DFT results

amorphous multicomponent oxide with In, Ga and Zn cations in a mole ratio of 10:1:1, O atom (of a hydroxyl; neighbours Ga at 1.99 Å (which has 5 O), In at 2.23 Å (4 O), In at 2.33 Å (6 O); H at 1.033 Å; 1.03 Å from the defect) at an O vacancy holding two H (charge +2; as one H on metal and a hydroxyl; the missing O was bonded to 3 In and 1 Zn; nearest metals In at 1.9 Å, In at 2.3 Å, Zn at 2.6 Å, In at 2.8 Å and In at 3.4 Å) | LAK ΔSCF on r²SCAN geometries (remark: a learned potential made the glass; without the cell's charged background, about 0.2 eV higher per unit of positive charge) | core-level O 1s binding-energy shift (relative to its element's mean in the defect-free film): 1.40 eV
amorphous InGaZnO₄, O atom (neighbours In at 2.06 Å (which has 4 O), Zn at 2.16 Å (5 O), In at 2.21 Å (6 O), In at 2.24 Å (6 O)), pristine structure from quench run 8 | r²SCAN ΔSCF (remark: not checked against measurements; a learned potential made the glass) | core-level O 1s binding-energy shift (relative to its element's mean in the defect-free film): -0.49 eV